hybrid DFT (HSE06) run on H_i near the SiO2/GaN interface, both polar faces of GaN, 1.6 Å into the amorphous SiO2 from interface 1, the Ga face, (0001), of GaN against SiO2, bonded to 1 O at charge +1, bonded to 1 Ga at charge -1 (remark: one site in one model) finished: net spin moment of the cell at charge -1 = 0.00 μB, H–Ga bond length, the shortest bond of the H atom, in charge state -1 = 1.543 angstrom, IAO charge of the H atom, charge state -1 = -0.12 e
hybrid DFT (HSE06) run on an O vacancy with added N near the interface of amorphous HfO2 on amorphous SiO2 (model 2), 1.0 Å into the amorphous HfO2 from interface 1 (remark: one site in one model) finished: net spin moment of the cell at charge +5 = 0.00 μB, N–O bond length, the shortest bond of the N atom, in charge state +5 = 1.236 angstrom, IAO charge of the N atom, charge state +5 = 0.35 e
DFT (r2SCAN) run on added Sr atom in a-Si2N2O, defect charge 0, energetically preferred site of each cell, arithmetic mean over cells (remark: a learned potential made the glass; the guest binds to a flaw of the glass in some cells) finished: net spin moment = 0.0 μB
hybrid DFT (HSE06) run on O vacancy with 2 N in place of 2 O beside it near the interface of orthorhombic Hf0.5Zr0.5O2(100) on amorphous SiO2, d = 0.7 Å from interface 1, in the o-Hf0.5Zr0.5O2 region (remark: one site in one model; involves a charge at which two N have bonded as N2 or its anion; the defect moves or rebonds away from this site) finished: net spin moment of the cell at charge +4 = 0.00 μB
hybrid DFT (HSE06) run on O-deficient site (V_O) with added Cl close to the a-La2O3/a-SiO2 interface, distance from interface 1 into the amorphous La2O3: 1.8 Å (remark: one site in one model) finished: net spin moment of the cell at charge 0 = 1 μB, Cl–La bond length, the shortest bond of the Cl atom, in charge state 0 = 2.959 angstrom, IAO charge of the Cl atom, charge state 0 = -0.30 e, largest atomic Hirshfeld spin population, on La, charge state 0 = 0.31 μB
hybrid DFT (HSE06) run on V_Ge center in the near-interface region of SiO2-on-Si0.75Ge0.25(110) with Si0.75Ge0.25 strained in plane to Si, d = 2.8 Å from interface 1 into Si0.75Ge0.25, NN: 4 Si (remark: one site in one model) finished: net spin moment of the cell at charge -1 = 1 μB, minimum Si–Si distance across the vacancy (q = -1) = 2.74 angstrom, largest atomic Hirshfeld spin population, on Si, charge state -1 = 0.44 μB
hybrid DFT (HSE06) run on near-interfacial In_i defect in an a-HfO2/a-In3GaZn2O8 stack, a-HfO2, 0.5 Å from interface 1, bonding 5 O (charge +3) / 5 O + 1 Zn (charge +1) (remark: one site in one model; the defect moves or rebonds away from this site) finished: net spin moment of the cell at charge +3 = 0.00 μB, In–O bond length, the shortest bond of the In atom, in charge state +3 = 2.042 angstrom, IAO charge of the In atom, charge state +3 = 1.14 e
hybrid DFT (HSE06) run on near-interface Ge vacancy in GeO2/Ge(001), 2.1 Å into Ge from interface 1, 4-fold Ge-coordinated site (remark: one site in one model) finished: net spin moment of the cell at charge -3 = 1 μB, minimum Ge–Ge distance across the vacancy (q = -3) = 3.13 angstrom, largest atomic Hirshfeld spin population, on Ge, charge state -3 = 0.19 μB
hybrid DFT (HSE06) run on H_i near HfO2/In-terminated InAs(001), 7.1 Å into the InAs from interface 2, the lower cation-terminated (001) face of InAs against HfO2, bonded to 1 As at charge +1, bonded to 1 In at charge -1 (remark: one site in one model; its depth differs with its charge) finished: net spin moment of the cell at charge -1 = 0.00 μB, H–In bond length, the shortest bond of the H atom, in charge state -1 = 1.894 angstrom, IAO charge of the H atom, charge state -1 = -0.23 e
hybrid DFT (HSE06) run on regular Si atom (as a self-trapping site) near the interface of HfO2/SiO2 on Si(001) (model 2), 2.3 Å inside a-SiO2, from interface 3, the second interface of SiO2 with HfO2, at a 4-fold O-coordinated site (remark: one site in one model) finished: net spin moment of the cell at charge 0 = 0.00 μB
hybrid DFT (HSE06) run on interstitial H near the interface of SiO2 on the polar faces of Al0.25Ga0.75N, 0.0 Å into the amorphous SiO2 from interface 2, the N face, (000-1), of Al0.25Ga0.75N against SiO2, bonded to 1 O at charge +1, bonded to 1 N at charge -1 (remark: one site in one model; the H stays a proton, with its electrons on the stack's own atoms) finished: net spin moment of the cell at charge 0 = 1 μB, H–N bond length, the shortest bond of the H atom, in charge state 0 = 1.018 angstrom, IAO charge of the H atom, charge state 0 = 0.32 e, largest atomic Hirshfeld spin population, on Ga, charge state 0 = 0.67 μB
hybrid DFT (HSE06) run on Ga_B–H_ad complex in free-standing monolayer h-BN (remark: such sites, shapes and spins missed their lab check) finished: net spin magnetic moment (q = +1) = 0.0 μB, Ga–N bond length to the nearest neighbor (q = +1) = 1.75 angstrom, Q_B(Ga) at q = +1 = 1.69 e, H–N bond length to the nearest neighbor (q = +1) = 1.02 angstrom, Q_B(H) at q = +1 = 0.43 e, net spin magnetic moment (q = 0) = 1 μB
hybrid DFT (HSE06) run on O vacancy with 2 N in place of 2 O beside it near the interface of amorphous Al2O3 on β-Ga2O3(-201), 1.1 Å from interface 1 on the β-Ga2O3 side (remark: one site in one model; the defect moves or rebonds away from this site) finished: net spin moment of the cell at charge +1 = 1 μB, largest atomic Hirshfeld spin population, on N, charge state +1 = 0.77 μB
hybrid DFT (HSE06) run on C on Si's site with added H near the interface of nitrided SiO2 on the polar faces of 4H-SiC, 5.8 Å into the 4H-SiC from interface 1, the Si face, (0001), of 4H-SiC against nitrided SiO2 (remark: one site in one model) finished: net spin moment of the cell at charge -1 = 0.00 μB
hybrid DFT (HSE06) run on single Al atom adsorbed on the Se side of free-standing 2H Janus MoSSe monolayer (remark: such sites, shapes and spins missed their lab check) finished: net spin magnetic moment (q = +1) = 0.0 μB, Al–Se bond length to the nearest neighbor (q = +1) = 2.74 angstrom, h_Al above the outer atomic plane (q = +1) = 1.98 angstrom, Q_B(Al) at q = +1 = 0.90 e, net spin magnetic moment (q = 0) = 1 μB, Al–Se bond length to the nearest neighbor (q = 0) = 2.70 angstrom
hybrid DFT (HSE06) run on zinc on the hafnium site near the interface of a-HfO2 on a-InGa3Zn2O8, at a depth of 1.0 Å in amorphous HfO2 from interface 1, 5-fold coordinated by O (remark: one site in one model) finished: net spin moment of the cell at charge -2 = 0.00 μB, Zn–O bond length, the shortest bond of the Zn atom, in charge state -2 = 1.945 angstrom, IAO charge of the Zn atom, charge state -2 = 1.52 e
hybrid DFT (HSE06) run on V_As near the interface of coherently strained In0.5Al0.5As on In0.5Ga0.5As(001), 8.1 angstroms inside the In0.5Al0.5As from interface 2, at a site with 2 Al and 2 In bonds (remark: one site in one model) finished: net spin moment of the cell at charge -1 = 0.00 μB, shortest Al–In separation across the vacancy, charge state -1 = 2.93 angstrom
hybrid DFT (HSE06) run on interstitial O near the interface of SiO2 on Si3N4, 5.8 Å into the amorphous SiO2 from interface 1, bonded to 1 O + 1 Si at charge 0, bonded to 2 Si at charge -2 (remark: one site in one model) finished: net spin moment of the cell at charge 0 = 0.00 μB, length of the shortest bond formed by the O atom, with O, in the 0 charge state = 1.454 angstrom, IAO charge of the O atom, charge state 0 = -0.49 e
hybrid DFT (HSE06) run on near-interfacial O_i defect in an a-ZrO2/a-Al2O3 stack, a-Al2O3, distance to interface 1 = 1.5 Å, q = +2: bonds to 1 Al + 3 Zr, q = -2: bonds to 3 Al + 1 Zr (remark: one site in one model) finished: net spin moment of the cell at charge -2 = 0.00 μB, O–Al bond length, the shortest bond of the O atom, in charge state -2 = 1.840 angstrom, IAO charge of the O atom, charge state -2 = -0.88 e
hybrid DFT (HSE06) run on nitrogen on the oxygen site near the interface of a-Al2O3 on a-InGa3Zn2O8, a-InGa3Zn2O8 side, 0.2 Å from interface 1, local coordination 1 Al + 1 Ga + 1 Zn (remark: one site in one model) finished: net spin moment of the cell at charge -1 = 0.00 μB, N–Ga bond length, the shortest bond of the N atom, in charge state -1 = 1.870 angstrom, IAO charge of the N atom, charge state -1 = -1.22 e
hybrid DFT (HSE06) run on an O vacancy with 2 N in place of 2 O beside it near the interface of amorphous SiO2 on amorphous InGaZnO4 (model 2), 6.6 Å into the amorphous InGaZnO4 from interface 1 (remark: one site in one model; involves a charge at which two N have bonded as N2 or its anion) finished: net spin moment of the cell at charge +4 = 2 μB, largest atomic Hirshfeld spin population, on N, charge state +4 = 0.80 μB
hybrid DFT (HSE06) run on a Si dangling bond (backed by three N) with P in place of the Si near the interface of Si3N4 on the polar faces of Al0.25Ga0.75N, 1.0 Å into the amorphous Si3N4 from interface 2, the N face, (000-1), of Al0.25Ga0.75N against Si3N4 (remark: one site in one model) finished: net spin moment of the cell at charge +1 = 1 μB, P–N bond length, the shortest bond of the P atom, in charge state +1 = 1.654 angstrom, IAO charge of the P atom, charge state +1 = 1.39 e, largest atomic Hirshfeld spin population, on P, charge state +1 = 0.50 μB
HSE06+D3(BJ) run on O vacancy near the interface of an amorphous Al2O3 layer on a MoS2 monolayer, at a depth of 5.3 Å in amorphous Al2O3 from interface 2, 3-fold coordinated by Al (remark: one site in one model) finished: net spin moment of the cell at charge +2 = 0.00 μB, minimum Al–Al distance across the vacancy (q = +2) = 3.15 angstrom
hybrid DFT (HSE06) run on an O vacancy near the interface of SiO2 on Si(001) (model 3), 4.2 Å into the amorphous SiO2 from interface 1, at a site bonded to 2 Si (remark: one site in one model) finished: net spin moment of the cell at charge +1 = 1 μB, minimum Si–Si distance across the vacancy (q = +1) = 4.51 angstrom, largest atomic Hirshfeld spin population, on Si, charge state +1 = 0.67 μB
hybrid DFT (HSE06) run on As dangling bond (backed by two Ga) with Se in place of the As near the interface of Al2O3 on As-terminated GaAs(001), 0.7 Å below the upper Al2O3/As-terminated GaAs(001) interface (interface 1), in the GaAs (remark: one site in one model) finished: net spin moment of the cell at charge +2 = 0.00 μB, Se–As bond length, the shortest bond of the Se atom, in charge state +2 = 2.481 angstrom, IAO charge of the Se atom, charge state +2 = -0.08 e
hybrid DFT (HSE06) run on near-interface Ge vacancy in Al2O3/Ge(001), 0.6 Å into the Ge from interface 1, the upper (001) face of Ge against Al2O3, at a site bonded to 2 Ge + 2 O (remark: one site in one model; the carrier is trapped on other atoms nearby; its rebonding leaves an atom further out short of a bond) finished: net spin moment of the cell at charge -1 = 1 μB, minimum Ge–Ge distance across the vacancy (q = -1) = 2.85 angstrom, largest atomic Hirshfeld spin population, on Ge, charge state -1 = 0.40 μB
hybrid DFT (HSE06) run on interstitial hydrogen near the Si3N4/Si(111) heterointerface, on the a-Si3N4 side, 0.6 Å from interface 1, bonds: 1 N at charge +1, 1 Si at charge -1 (remark: one site in one model; its rebonding leaves an atom further out short of a bond) finished: net spin moment of the cell at charge 0 = 1 μB, H–Si bond length, the shortest bond of the H atom, in charge state 0 = 1.557 angstrom, IAO charge of the H atom, charge state 0 = -0.04 e, largest atomic Hirshfeld spin population, on Si, charge state 0 = 0.28 μB
HSE06-D3(BJ) on r²SCAN+rVV10 geometries run on one F atom on free-standing monolayer h-BN with a Stone-Wales defect, the relaxed defect's two sides differ, and one is called the upper, at the transition state for passing through (remark: bonds of the sheet break open; the atom heals the defect) finished: total magnetic moment = 1 μB, theoretical Γ-point band gap (72-atom sheet supercell) = 2.72 eV
hybrid DFT (HSE06) run on Ga vacancy (V_Ga) near the heterojunction of pseudomorphic Al0.25Ga0.75N with GaN(0001), d = 4.2 Å from interface 2 into GaN, (000-1) N-face of GaN abutting Al0.25Ga0.75N, NN: 4 N (remark: one site in one model; the defect moves or rebonds away from this site) finished: net spin moment of the cell at charge +4 = 1 μB, minimum N–N distance across the vacancy (q = +4) = 1.43 angstrom, largest atomic Hirshfeld spin population, on N, charge state +4 = 0.41 μB
hybrid DFT (HSE06) run on V_As near the interface of coherently strained In0.5Ga0.5P on GaAs(001), d = 2.1 Å from interface 1 into GaAs, NN: 4 Ga (remark: one site in one model) finished: net spin moment of the cell at charge -1 = 0.00 μB, minimum Ga–Ga distance across the vacancy (q = -1) = 2.81 angstrom
hybrid DFT (HSE06) run on O_i near Al2O3/As-terminated In0.5Ga0.5As(001), 3.1 Å into the In0.5Ga0.5As from interface 1, the upper As-terminated (001) face of In0.5Ga0.5As against Al2O3, bonded to 1 As + 1 Ga at charge 0, bonded to 1 Al + 1 Ga at charge -2 (remark: one site in one model; its depth differs with its charge) finished: net spin moment of the cell at charge -1 = 1 μB, O–Al bond length, the shortest bond of the O atom, in charge state -1 = 1.730 angstrom, IAO charge of the O atom, charge state -1 = -0.89 e, largest atomic Hirshfeld spin population, on As, charge state -1 = 0.58 μB
HSE06-D3(BJ) on r²SCAN+rVV10 geometries run on one chlorine atom on free-standing single-layer hexagonal BN containing a single nitrogen vacancy, transition state for passage through the defect, whose two faces differ after relaxation, one taken as the upper finished: total magnetic moment = 2 μB, theoretical Γ-point band gap (71-atom sheet supercell) = 2.43 eV